Simulation summary

reaction HCOOH* → HCO* + OH* on Ru(0001) precovered with 3.1 Me-amd per nm², 1.59 nm² cell, Me-amd: N,N'-dimethylacetamidinate by r²SCAN+rVV10//rev-vdW-DF2 (remark: the same calculation in rev-vdW-DF2 missed its lab check on clean surfaces' barriers; an adsorbed state may be short-lived) -> reverse activation barrier from the separately adsorbed products 1.19 eV
hexagonal La2O3, defect pair of a lanthanum vacancy and aluminum on the lanthanum site, charge -3, C1 but nearly Cs symmetry, local vibrational mode: the 4th highest of 4, mainly a stretch of O-Al by DFT (r2SCAN) (remark: its lab check passed, but had no case like this) -> harmonic wavenumber 605 cm-1, harmonic wavenumber (¹⁸O in place of ¹⁶O at an O 1.82 Å from the defect's Al) 589 cm-1
Q³ α-cristobalite SiO2(101) surface (4.9 SiOH nm⁻²), band of the bend of OH bonded to Si (mixed with the Si-O stretch of OH bonded to Si; motion of the slab's own bonds; 2 modes per cell) at the reacting site before the step Mo(CO)6 → Mo(CO)5* + CO, 1.6 nm² cell by DFT (PBEsol) (remark: such values missed their lab check in r2SCAN+rVV10) -> harmonic wavenumber (intensity-weighted mean) 990 cm-1
a single In adatom on bare GaN(10-10) by transition-state theory on rev-vdW-DF2 (remark: the same calculation in r2SCAN+rVV10 missed its lab check on barriers; the prefactor is assumed, and may be tenfold off) -> rate per path of hopping in the second easiest direction (25 °C) 0.068 s⁻¹, rate per path of hopping in the second easiest direction (100 °C) 54 s⁻¹, rate per path of hopping in the second easiest direction (250 °C) 120000 s⁻¹, rate per path of hopping in the second easiest direction (400 °C) 9.2e+06 s⁻¹
SiH2I2* dissociation to SiH2I* + I* on the Si-terminated (011) surface of MnP-type RhSi, axes ordered b < a < c, with a precoverage of 12.6 Si per nm², 1.58 nm² cell by RPBE//rev-vdW-DF2 (remark: the search may have missed a lower arrangement of the layer; it binds differently on the clean surface) -> energy of the transition state less that on the clean surface, both relative to the gas -0.35 eV
B on Si's site with added H near the interface of pseudomorphic Si0.75Ge0.25 on Si(001), 3.4 Å into the Si from interface 1 by hybrid DFT (HSE06) (remark: one site in one model; the passivant doesn't stay bonded at the defect; this method missed its lab check) -> isotropic H-1 hyperfine coupling of the atom with the most spin (charge state -1) 517.8 MHz
otherwise H-covered Si(001)-2×1, band of the wag of BH2 bonded to Ge and Si (mixed with the bend of SiH bonded to B and two Si; one mode per cell) at the reacting site after the step BH3(g) → BH2* + H* (at the two atoms of one dimer (bare Si and bare Ge)), 2.4 nm² cell by rev-vdW-DF2 (remark: other bonds also changed, which the equation doesn't show; the product may have lower forms) -> harmonic wavenumber 742 cm-1
perovskite BiScO3, stress-free, space group R3c, pseudocubic axes a ≤ b ≤ c by DFT (PBEsol) (remark: the same calculation in r2SCAN+rVV10 missed its lab check; the cell is polar, so this may be a frozen ferroelectric's response) -> soft-mode share of the ionic permittivity along a 0.26, soft-mode share of the ionic permittivity along b 0.26
bare MgO(100) surface, ligand transfer O* + CH3COCl → O-CO(CH3)* + Cl*, which hands Cl to a top Mg atom (originally bonded to 5 O), 1.41 nm² cell by HSE06-D3(BJ)//r²SCAN+rVV10 (remark: not checked against measurements) -> adsorption energy before reaction (negative if bound) -0.63 eV, reaction energy (from the separated reactants to the product) -1.64 eV
3C-SiC (space group F-43m), vacancy of C next to interstitial H, 3C polytype, charge 0, C2v symmetry, local vibrational mode: the highest of 2, an asymmetric Si-H-Si stretch by DFT (r2SCAN) -> share of the mode's kinetic energy (on the defect's H) 0.94, angle of the motion from a ⟨110⟩ direction (for the defect's H) 4 degrees
interfacial Zn at coincident Cu(111)/Ti(0001), one solute atom per 0.66 nm², matched at 4:3 surface cells, rotated by 30°, Ti strained by -0.6% and -0.6% by DFT (r2SCAN) (remark: not checked against measurements; an idealized interface, with no sites tried inside the Ti; the conductor would break within itself first) -> free-surface segregation energy from a substitutional site in bulk Cu (negative if bound) (solute on the Ti fracture surface) 0.17 eV
reaction Rh(C2H4)(Cp)* → Rh(C2H4)* + (Cp)* on Rh(111) by harmonic transition-state theory on RPBE//rev-vdW-DF2 (remark: an adsorbate's ring lies on the surface, and has nearly left its metal; DFT didn't follow the whole path) -> log10 of the forward rate constant in s⁻¹ (200 °C) 12.4, log10 of the forward rate constant in s⁻¹ (300 °C) 12.5, log10 of the forward rate constant in s⁻¹ (400 °C) 12.6
Ti3SiC2 (space group P63/mmc), Ta on Ti's site, the lowest of the inequivalent sites by DFT (r2SCAN) -> Bader charge of Ta 1.96 e, magnetic moment of Ta 0 μB, relaxation volume 1.7 Å³, shortest Ta-C distance 2.20 Å
θ-Al2O3 (space group C2/m), Hf on Al's site next to Si on Al's site, charge -1, spin 1/2, on the Al site with 4 O at a mean 1.77 Å and the Al site with 6 O at a mean 1.93 Å, about Cs symmetry, nucleus: O with 4 Al at 1.81 to 1.99 Å, 4.21 Å from the atom with the most spin, mean of 2 alike by DD-PBE0 on HSE06 geometries -> isotropic ¹⁷O hyperfine coupling a -19.7 MHz, axial ¹⁷O hyperfine coupling b (A∥ = a + 2b) -1.93 MHz, quadrupole coupling eQVzz/h of ¹⁷O -0.92 MHz, net spin on the atom (in its Voronoi cell) 0.019 electrons
bare tungsten (110) substrate, band of the Mo-Cl stretch of Cl bonded to Mo and W (one mode per cell) at the reacting site after the step MoCl4* → MoCl3* + Cl* (earlier: MoCl5 dissociates at its bond to Cl), 1.1 nm² cell by DFT (PBEsol) (remark: such values missed their lab check in r2SCAN+rVV10; the product may have lower forms) -> harmonic wavenumber 323 cm-1
parallel-aligned van der Waals bilayer of MgCl2 atop GaS undergoing the AbbA BcA to AbbA CaB sliding transition, sites lettered from the bottom, anions in capitals, strained to a common lattice by optB86b-vdW (remark: not checked against measurements; this method probably binds layers somewhat too strongly) -> interlayer binding energy (in AbbA CaB stacking) 17.17 meV/Å², sliding barrier (out of AbbA CaB stacking) 11.00 meV per unit cell, sliding barrier per area (out of AbbA CaB stacking) 0.978 meV/Å², sliding barrier (out of AbbA BcA stacking) 10.68 meV per unit cell
rutile GeO2 (space group No. 136), defect pair of a germanium vacancy and antimony on the germanium site, charge -2, spin 1/2, about C1 symmetry, nucleus: Ge with 6 O at 1.74 to 1.96 Å, 1.91 Å from the atom with the most spin by r²SCAN on HSE06 geometries (remark: the isotropic part lacks core polarization) -> isotropic ⁷³Ge hyperfine coupling a 11.6 MHz, axial ⁷³Ge hyperfine coupling b (A∥ = a + 2b) 0.28 MHz
additional iridium atom in the amorphous HfO2 matrix, charge 0, mean over cells by DFT (r2SCAN) (remark: a learned potential made the glass) -> Bader charge of Ir (at the transition state of migration) 0.06 e, strain energy of the glass (at the transition state of migration) 2.07 eV
β-Si3N4(0001) with 6.0 NH2 and 6.0 NH per nm², one impact of a neutral 25 eV Ar atom, incident along the normal, aimed at a point 0.1 Å from the highest Si atom, on a line that passes 0.52 Å from H 0.9 Å above the top and 0.98 Å from N at the top, slab at 0 K by PBEsol on r²SCAN geometries (remark: not checked against measurements; one trajectory, not a mean) -> lasting energy change (of the relaxed slab and whatever left it, at rest, over the untouched slab and the free projectile) 1.45 eV
loss of one I atom from adsorbed SiHI3 to the surface, forming SiHI2* and I*, on Si-terminated Mo5Si3(110) by harmonic transition-state theory on rev-vdW-DF2 (remark: this method missed its lab check on barriers; it probably has a faster way to split; DFT didn't follow the whole path) -> log10 of the forward rate constant in s⁻¹ (200 °C) 10.6, log10 of the forward rate constant in s⁻¹ (300 °C) 11.0, log10 of the forward rate constant in s⁻¹ (400 °C) 11.2, log10 of the backward rate constant in s⁻¹ (300 °C, per site at unit coverages) -9.2, log10 of the reaction probability per collision from the gas (300 °C) 0.0
SnS-type SiGeSeTe monolayer with Si and Se on top and Ge and Te on the bottom, in a form with no polar shift, on the polar form's lattice by DFT (LDA) (remark: not checked against measurements; the gap closes away from the polar form, so it's sensitive to the k-mesh; the gap closes, so it's sensitive to the k-mesh) -> energy relative to the polar form 112.56 meV per 4-atom cell
non-crystalline In–Ga–Zn oxide with [In]:[Ga]:[Zn] = 1:3:6, O atom (bonded to 1 Ga and 2 Zn; 3.95 Å from the defect) at an O vacancy holding two H (charge +2; as one H on metal and a hydroxyl; the missing O was bonded to 2 Ga and 1 Zn; nearest metals Ga at 1.8 Å, Ga at 1.9 Å, Zn at 2.6 Å, Zn at 3.2 Å and Ga at 3.4 Å) by DFT (r2SCAN) (remark: such values missed their lab check; a learned potential made the glass) -> quadrupole coupling C_Q of ¹⁷O 4.63 MHz, field-gradient asymmetry η 0.18
gallium zinc oxide (amorphous, 5 Ga per 1 Zn), O atom (neighbours Ga at 1.87 Å (which has 4 O), Ga at 1.88 Å (5 O), Ga at 1.89 Å (4 O); 2.45 Å from the defect) at an O vacancy (charge 0; the missing O was bonded to 2 Ga and 1 Zn; nearest metals Ga at 1.3 Å, Zn at 1.8 Å, Ga at 2.4 Å, Ga at 2.9 Å and Zn at 3.5 Å), 1 eV broadening, energy scale calibrated to ZnO's measured peak by LAK with a full core hole on r²SCAN geometries (remark: such values missed their lab check; a learned potential made the glass) -> onset of the O K-edge absorption (where the cross-section reaches 0.25 Mb) 532.93 eV, centroid of the O K-edge absorption (over 528 to 548 eV) 538.81 eV, peak energy of the O K-edge absorption (1st of 2 peaks) 535.0 eV, peak energy of the O K-edge absorption (2nd of 2 peaks) 538.9 eV
amorphous Al2O3 on amorphous InGaZn4O7, interstitial O (charge -2; 2.2 Å into the amorphous InGaZn4O7 from the interface; nearest its centre are O at 0.0 Å, In at 2.1 Å and In at 2.1 Å) in a stack by PBEsol on HSE06 geometries (remark: atoms' shifts narrowly missed their lab check; one small model of the interface; includes a wider rearrangement of the stack) -> initial-state O 1s binding-energy shift caused by the defect (one atom 2.9 Å from the defect's centre) -0.57 eV, initial-state Zn 2p binding-energy shift caused by the defect (one atom 3.0 Å from the defect's centre, the lower in value of 2 sorts there) -0.43 eV, initial-state Zn 2p binding-energy shift caused by the defect (one atom 3.0 Å from the defect's centre, the higher in value of 2 sorts there) -0.36 eV, initial-state O 1s binding-energy shift caused by the defect (one atom 3.0 Å from the defect's centre) -0.86 eV, initial-state O 1s binding-energy shift caused by the defect (one atom 3.1 Å from the defect's centre) -0.40 eV, initial-state Zn 2p binding-energy shift caused by the defect (one atom 3.2 Å from the defect's centre) -0.69 eV
monoclinic ZrO2, defect pair of strontium on the zirconium site and chlorine on the oxygen site, in its lowest form at each charge by DD-r²SCAN (remark: not checked against measurements) -> lowest principal value of the elastic dipole (positive if it expands the crystal) (charge -1, Fermi level at the valence band top) 9.3 eV, middle principal value of the elastic dipole (positive if it expands the crystal) (charge -1, Fermi level at the valence band top) 24.1 eV, highest principal value of the elastic dipole (positive if it expands the crystal) (charge -1, Fermi level at the valence band top) 39.2 eV
an extra Ni atom in amorphous HfAl2O5, charge +2, Fermi level at mid-gap, mean over cells' lowest sites by DFT (r2SCAN) (remark: not checked against measurements; a learned potential made the glass; the glass settled further in some cells) -> solution energy (against bulk Ni) 0.97 eV, solution energy (against a free Ni atom) -3.62 eV
a-HfO2-coated a-In2O3, Hf atom (bonded to 5 O at 1.89 to 2.17 Å; 3.2 Å from the defect's centre; 2.2 Å into the amorphous HfO2 from the interface) at an O vacancy with 2 La in place of 2 Hf beside it (charge +2; 1.5 Å into the amorphous HfO2 from the interface) in a stack by r²SCAN ΔSCF on HSE06 geometries (remark: atoms' shifts narrowly missed their lab check; one small model of the interface; includes a wider rearrangement of the stack; the frozen core made Hf's shifts 21% too large in test molecules) -> core-level Hf 4f binding-energy shift (relative to the mean line inside the amorphous HfO2 without the defect) -0.01 eV
the gas-phase dissociative electron attachment e⁻ + SeMePh → SeMe + Ph⁻ by CCSD(T)//ωB97X-D3(BJ) (remark: not checked against measurements) -> thermochemical threshold energy at 0 K 2.06 eV
bare Si0.5Ge0.5(100), with buckled dimers (p(2×2)), one impact of a neutral 15 eV Ar atom, incident along the normal, aimed at a point 0.1 Å from the highest Si atom, on a line that passes 0.10 Å from Si 0.9 Å below the top and 1.97 Å from Ge 3.1 Å below the top, slab at 0 K, depths below the host's highest atom, negative above it by r²SCAN molecular dynamics (remark: one trajectory, not a mean) -> depth of the projectile (at 61.9 fs) -0.34 Å, depth of the projectile (at 84.9 fs) -0.57 Å, depth of the projectile (at 126.9 fs) -1.18 Å, depth of the projectile (at 168.9 fs) -1.89 Å, depth of the projectile (at 210.9 fs) -2.83 Å, depth of the projectile (at 252.9 fs) -3.89 Å
CH3CHI on Mo(110) with 10.7 preadsorbed O atoms per nm², 1.12 nm² cell by rev-vdW-DF2 (remark: the layer rearranges into a higher form than its reference, and a lower one may exist; an adsorbed state may be short-lived; the layer has a lower arrangement that the search missed) -> net Bader charge on the adsorbate -0.19 e, work function change on adsorption -0.73 eV, highest harmonic wavenumber of the adsorbate 3041 cm-1
bare Al(111) slab, C atom (in C4F4; bonded to C, and to 3 Al of the surface) of reacted hexafluorobutadiene (split into 2 × F (on Al) and C4F4 (on Al)), coverage 0.91 per nm² by r²SCAN ΔSCF on r²SCAN+rVV10 geometries (remark: not checked against measurements; other products may be lower) -> core-level C 1s binding-energy shift (relative to C bonded to 2 F and C in gaseous C4F6, after adding the adsorbate-free surface's work function) -9.67 eV, initial-state part of the C 1s shift (relative to C bonded to 2 F and C in gaseous C4F6, after adding the adsorbate-free surface's work function) -5.78 eV, final-state (screening) part of the C 1s shift (relative to C bonded to 2 F and C in gaseous C4F6, after adding the adsorbate-free surface's work function) -3.89 eV
elementary step SiCl3OH* → SiCl2OH* + Cl* on the Si termination of Mo3Si(110) at 11.8 nm⁻² O precoverage, 1.35 nm² cell by optB88-vdW//rev-vdW-DF2 (remark: not checked against measurements; the surface itself rearranges; it may split as it lands; the layer rearranges into a lower form than its reference; the layer has a lower arrangement that the search missed) -> reaction energy (each species adsorbed separately) 0.06 eV